Simulation summary

Crystal & System & Functional & Remark & Orders of magnitude by which uptake on Mo(110) is faster than on SiO$_2$ at 250 °C & Orders of magnitude by which uptake on Mo(110) is faster than on SiO$_2$ at 400 °C \\
\hline
pair of bare Mo(110) and, as its reference, amorphous SiO$_2$ with 4.1 OH/nm² & initial uptake of MoO2Cl2 after the inhibitor butyl(dimethylamino)dimethylsilane (100 Pa; a layer with a one-molecule gap in each cell wherever it stays), precursor gas at 10 Pa & transition-state theory on rev-vdW-DF2//r2SCAN+rVV10 (no better than guessing on published processes) & this method missed its lab check on sticking probabilities; first steps on ideal surfaces, not a film's selectivity; one patch of a glass that a learned potential made; the slab has a lower form; this approach missed its lab check on selectivity; uptake on Mo(110) is rough; uptake on SiO2 may be too high & 6.5 & 6.1 \\